{"formula": "In-Ga-O in the amorphous phase (In:Ga at. ratio 2:1)", "case": "O atom (bonded to 3 In and 1 Ga; 2.39 Å from the defect) at an O vacancy (charge +2; the missing O was bonded to 2 In and 1 Ga; nearest metals Ga at 1.9 Å, In at 2.5 Å, In at 2.8 Å, In at 3.2 Å and In at 3.6 Å)", "xc": "HSE06 on r2SCAN geometries", "remark": "such values missed their lab check; a learned potential made the glass; includes a lasting rearrangement of the glass", "¹⁷O quadrupole coupling C_Q (eQV_zz/h) [MHz]": -3.57}
{"formula": "non-crystalline In–Ga–Zn oxide with [In]:[Ga]:[Zn] = 10:1:1", "case": "O atom (bonded to 3 In; 1.92 Å from the defect) at two interstitial H from a split H2 (charge 0; as one H on metal and a hydroxyl; the metals nearest to either H are In at 1.9 Å, In at 2.0 Å, In at 2.5 Å, In at 2.6 Å and In at 2.7 Å)", "xc": "HSE06 on r2SCAN geometries", "remark": "such values missed their lab check; a learned potential made the glass; the sign means little, as η is near 1", "¹⁷O quadrupole coupling C_Q (eQV_zz/h) [MHz]": -4.23}